Simulation summary

[r2SCAN meta-GGA] tetragonal scandium orthoniobate (I41/a, no. 88), (110) surface: ionisation energy = 7.5 eV